Compound	Symmetry	Method	Result
Si: silicon with 4 C added, structure 827dd1	-	PBEsol	energy from the start -6.17 eV
GaHf11N12	P-3m1	r2SCAN	formation energy -1.77 eV/atom